{"formula": "GaHPbSr", "sg": "P3m1, No. 156", "xc": "HSE", "magnetic moment per atom [Bohr magnetons per atom]": 0.00}
{"formula": "La₂O₂Te", "sg": "I4/mmm, No. 139", "xc": "r2SCAN+rVV10", "magnetic moment per atom [Bohr magnetons per atom]": 0.00}